Computed values

Task: estimate the DFT-r2SCAN result for substitutional Zr on the W site (Zr_W) (next to 4 Ge and 6 Si) in orthorhombic WSiGe (Pmmn) (12.5% Zr).
Answer: DOS near E_F (about ±0.4 eV) 0.221 states/eV per atom

Task: estimate the DFT-PBE result for Zn substituting for Ni (12-fold site) in Ni6TlAlN2 (P4/mmm) (16.7% Zn).
Answer: DOS near E_F (about ±0.4 eV) 0.623 states/eV per atom

Q: What does DFT-r2SCAN give for substitutional vanadium on the Ta site in hexagonal ordered Ta0.5Nb0.5N (P-6m2) (1 in 9)?
A: The DOS near E_F (about ±0.4 eV) is 0.174 states/eV per atom.

Task: estimate the rVV10 result for WCo2 (Fd-3m).
Answer: DOS near E_F (about ±0.4 eV) 1.562 states/eV per atom

Task: estimate the DFT-r2SCAN result for monoclinic ZrMoTe4 (P21/m).
Answer: DOS near E_F (about ±0.4 eV) 0.368 states/eV per atom

Q: What does DFT-PBEsol give for substitutional Hf on the Zr site (Hf_Zr) in trigonal ZrTa2C3 (P-3m1) (1 in 4)?
A: The DOS near E_F (about ±0.4 eV) is 0.292 states/eV per atom.

Task: estimate the PBE+D3(BJ) result for substitutional Sb on the S site (Sb_S) in 1T-TiS2 (P-3m1) (under +1.5% of biaxial strain in the (0001) plane, 1 in 18).
Answer: DOS near E_F (about ±0.4 eV) 0.380 states/eV per atom

Q: What does DFT-PBE give for modified-fluorite RuO2?
A: The DOS near E_F (about ±0.4 eV) is 0.492 states/eV per atom.